rhombohedral Al5P3As2 in R3m, neutral vacancy on the aluminum sublattice (site 3 of 5), pure-element reservoirs, 30-atom supercell by MACE-MPA-0 (machine-learned potential) => formation enthalpy 3.61 eV